columbium, thin (001)-oriented layer, t ≈ 12 Å, outermost Nb atoms replaced with Fe; DFT-PBE; E_vac − E_F 4.27 eV
(11-20)-oriented NbWCN surface in No. 156, t_film = 8.8 Å; BLYP; calculated E_gap 0.00 eV
BaSeO3 in P21/m, (010) surface, 11.3 Å film; DFT-PBEsol; mean nearest-neighbour (NN) spacing 1.899 Å; extent of the slab's atomic coordinates along the surface normal 10.82 Å; shortest interatomic distance 1.689 Å
WMoSSe3 in P3m1, neutral Se vacancy (site 3 of 3), 24-atom cell, from the pure elements; rVV10; E_form 2.77 eV
(11-20)-oriented Sn2GeSeTe2 surface in No. 156, t_film = 8.7 Å; HSE06@PBE; electron affinity 3.87 eV
(110)-oriented TiCo2Al surface in No. 123, t_film = 6.2 Å; vdW-DF-cx; calculated E_gap 0.00 eV
ordered AlP0.5As0.5 in No. 6, carbon atom occupying a phosphorus lattice site (CP) (site 2 of 3), 16.7% C doping; DFT-r2SCAN; lattice parameter a 6.790 Å; lattice constant b 3.827 Å; unit-cell edge length c 9.553 Å; mean dopant–neighbour distance over the 4 closest atoms 2.010 Å; ΔV_atom/V_atom -4.373 %
InGaN2 in P3m1, neutral Ga vacancy (site 2 of 2), 32-atom cell; DFT-PBE; average displacement of first-nearest-neighbor atoms away from the defect site 0.276 Å; largest displacement of a host atom 0.283 Å